Calculated properties

Formula & Symmetry & System & Theory & Electron work function [eV] \\
\hline
Hf4CoP & P4/mcc & (101) surface, 6.1 Å film & r2SCAN & 3.63 \\
NbPTa2 & - & (010)-oriented film, slab thickness of about 14 Å, indexed in the ordered cell, Nb atoms nearest the surface replaced with V & PBEsol & 4.61 \\
Hf3Ti2S10 & - & Cl substituting for S (site 3 of 5) in a sheet, 1 in 20 & r2SCAN & 5.49 \\
MgPdRhSc & - & (110)-oriented film, with a thickness of about 11 Å & PBEsol & 4.08 \\